r2SCAN gives Li3AuBi (R3m) a total magnetic moment per atom of 0.00 μB/atom. r2SCAN predicts that the (401) monoclinic Sr4Ni3C5 surface (C2/m) (spin polarization neglected) has a surface energy σ of 0.91 J/m^2. r2SCAN gives triclinic Sr2Ru3O10 (P-1) an enthalpy of formation of -1.64 eV/atom. derived from G0W0@HSE06 predicts that orthorhombic CsCu2Cl3 (Cmcm) has an Eg(G0W0) − Eg(HSE06) of 0.56 eV.